Simulation summary

TaTe4I in P-1, sheet, 2 layers / r²SCAN+D3(BJ) / calculated band gap: 0.60 eV
MgMnP(100) in P4/nmm, 9.3 Å film / HSE06 / net magnetic moment: 1.29 μB per atom
Mg2Zn3SSe4 in R3m / PBEsol / mean electron effective mass: 0.14 electron masses
Rb2TaSCl5 in I4mm, substitutional N on the S site, 1 in 4 / r²SCAN+D3(BJ)-ATM / net spin moment of the cell: 1 μB / largest spin moment on one atom: 0.647 μB
Mo2WNi3P3 in Amm2 / PBEsol+DMFT / largest lasting moment of a d shell in the paramagnet: 0.167 μB / largest instantaneous moment of a d shell: 1.753 μB / mass enhancement of the quasiparticles: 1.152
CaZnIn in Pnma, substitutional Cd on the In site, 1 in 8 / PBEsol / density of states within about 0.4 eV of the Fermi level: 0.431 states/eV per atom
Mn6N in C2/m / PBEsol+DMFT / largest lasting moment of a d shell in the paramagnet: 0.577 μB / largest instantaneous moment of a d shell: 2.153 μB
In5Ga3P6Sb2 in Fmm2, neutral Sb vacancy, 32-atom cell / PBEsol / mean outward shift of the defect site's first shell of neighbours: -0.225 Å / largest shift of a host atom: 0.563 Å
Zr2Al3(100) in Fdd2, 9.6 Å film / N12 (remark: doubtful: it includes the strain energy of another functional's geometry) / surface energy: 2.03 J/m²
InGaS3 in Cmc21, free-standing 2D crystal, 1 layer / r²SCAN+D3(BJ) / electron affinity: 4.44 eV
In2Ga3AsSb4 in Imm2 / vdW-DF3-opt1 / calculated band gap: 0.00 eV
NbSn3S7Se in P3m1 / r²SCAN+D3(BJ) / lattice constant a: 3.606 Å / lattice constant c: 24.03 Å
IrRuPt8Ni2Si8 in Pm / HISS+SOC / calculated band gap: 0.00 eV
CaSn2O3 in Pnma, substitutional N on the O site (site 2 of 2), 8.33% N / r²SCAN+D3(BJ) / lattice constant a: 5.771 Å / lattice constant b: 13.89 Å / lattice constant c: 5.411 Å / mean distance from the doped site to its 4 nearest neighbours: 2.238 Å / change in volume per atom: 0.619 %
In2Ga3P5(100) in I-4m2, 5.9 Å film / HSE06 / ionization potential: 5.60 eV
NiTa2F12 in P-1 / rVV10 / net magnetic moment: 0.13 μB per atom
Ag2HgGeS2Se2 in C2, neutral S-on-Se antisite defect, 32-atom cell, from the pure elements / MS0 (remark: doubtful: it includes the strain energy of another functional's geometry) / formation energy: -0.01 eV
BaSrMn2O5 in P4/mmm, Zn substituting for Mn, 1 in 8 / LDA (remark: not the ground state) / density of states within about 0.4 eV of the Fermi level: 0.235 states/eV per atom / spin polarisation near the Fermi level: 35.09 % / net spin moment of the cell: 26.78 μB / largest spin moment on one atom: 3.449 μB
Co2Te2ClBr in Pmm2, free-standing 2D crystal, 2 layers / HSE06 / net magnetic moment: 0.12 μB per atom
Rb3AuBr2 in I4/mmm, substitutional Ba on the Rb site (next to 4 Au and 2 Br), 1 in 15 / PBEsol / calculated widest gap near the Fermi level: 2.639 eV / calculated gap between filled and empty levels: 0.000 eV
W3MoCu2Al10 in P4/mmm, neutral C in an interstitial position, 32-atom cell, from the pure elements / r²SCAN+D3(BJ)-ATM+SOC / formation energy: 1.18 eV
InGaN2, (100) thin film, about 8 Å thick ({11-20} on the underlying hexagonal axes), with Y for the outermost In / LDA / electron affinity: 3.19 eV
SrRh2O6(11-20) in P-31m, 5.2 Å film / r2SCAN / net magnetic moment: 0.00 μB per atom
HfPtPdCu in I-4m2, (100) surface, 7.9 Å film / SOGGA / density of states within about 0.2 eV of the Fermi level: 0.835 states/eV per atom
Cu4Zn2TiGeS8 in Pm / r2SCAN / volume: 18.7 Å³ per atom
Bi5Sb7, (010) thin film, about 13 Å thick ({11-20} on the underlying hexagonal axes), with Sn for the outermost Sb / HISS (remark: doubtful: this k-mesh is coarse for a metal) / work function: 4.47 eV
Os2O2BrCl3 in C2 / MACE-MPA-0 (machine-learned potential) (remark: doubtful: it includes the strain energy of another functional's geometry) / formation energy: -0.75 eV per atom
Rh4Pt5 in I4/mmm / PBEsol / lowest optical phonon at the zone centre (negative if imaginary): 112.3 cm⁻¹
Zr2Sn in Pnma, neutral Zr vacancy (site 1 of 2), 24-atom cell / v2-sregTM / density of states within about 0.4 eV of the Fermi level: 0.892 states/eV per atom
Co2AuS4 in I41/amd, Cu substituting for Au, 1 in 4 / OFR2 / density of states within about 0.4 eV of the Fermi level: 0.475 states/eV per atom
LaPt3Sb in I4mm / mBEEF (remark: doubtful: it includes the strain energy of another functional's geometry) / formation energy: -0.93 eV per atom
Zr2Ni2Au in P4/mbm / PBEsol / volume: 15.9 Å³ per atom